According to DFT-r2SCAN, magnesium lanthanum titanium oxide (MgLa2TiO6) (R-3) has a static dielectric constant of 44.9. When La(Mg0.5Ti0.5)O3 (alloy, P21/c) is measured, the static permittivity is 29 (ceramic, at microwave frequency).
At the DFT-HSE06 level, strontium zinc magnesium silicide (Sr3ZnMg3Si2) (P-62m) (remark: doubtful: it includes the strain energy of another functional's geometry) shows a formation energy per atom of -0.28 eV/atom.
According to rVV10, SnGeO2 (P4mm) ((001) biaxial strain, ε = -4.5%) (remark: without LO-TO splitting) has a highest optical phonon frequency at Γ of 523 cm⁻¹.
At the DFT-r2SCAN level, MgCdIn4O8 (F-43m) shows a conduction-band effective mass of 0.23 m0.
At the PET-OMat-S (machine-learned potential) level, Mg2GeSiSb4 (I-4) shows a frequency of the lowest Γ-point optical mode (negative values denote imaginary frequencies) of 41.80 cm⁻¹.
At the WC level, zirconium niobium carbide (ZrNb5C6) (P4/mmm) (remark: doubtful: it includes the strain energy of another functional's geometry) shows a formation energy per atom of -0.71 eV/atom.
According to WC, intermetallic WMoSn (I4/mmm) ((001) biaxial strain, ε = -1%) has a D(E) averaged from about 0.2 eV below to about 0.2 eV above E_F of 0.339 states/eV per atom.
At the GFN1-xTB (tight binding) level, InB3N4 (P-43m) (-1% biaxial strain in the (111) plane) shows a V/N of 8.1 Å3/atom.
At the DFT-r2SCAN level, intermetallic Pd3AuInSn (P3m1) shows a formation energy per atom of -0.45 eV/atom.
At the WC level, ZnTl2SiP4 (I-42m) shows a formation energy per atom of 0.02 eV/atom.
According to PET-OMat-S (machine-learned potential), intermetallic HfCdGa2 (P4/mmm) has a B_0 of 92 GPa.
At the DFT (LDA) level, cadmium mercury manganese oxide (CdHg2Mn2O5) (R3m) shows a D(E) averaged from about 0.2 eV below to about 0.2 eV above E_F of 0.228 states/eV per atom, an electron spin polarization in an energy window around E_F of 59.45 % and a largest local magnetic moment (spin contribution) of 3.845 μ_B.
According to DFT-HSE06, intermetallic YSn (Cmcm) has a D(E) averaged from about 0.2 eV below to about 0.2 eV above E_F of 0.437 states/eV per atom and a Fermi velocity averaged over the Fermi surface of 5.648 10⁵ m/s.
According to MACE-MPA-0 (machine-learned potential), lanthanum gold oxide (LaAuO2) (R-3m) ((0001) biaxial strain, ε = +0.5%) has a V/N of 19.7 Å3/atom.
At the DFT-PBEsol level, iridium nickel magnesium boride (IrNi2MgB) (P4/mmm) shows a V/N of 12.0 Å3/atom.
According to DFT-r2SCAN, Ga3Al2N5 (I-4m2) has a formation energy per atom of -1.03 eV/atom.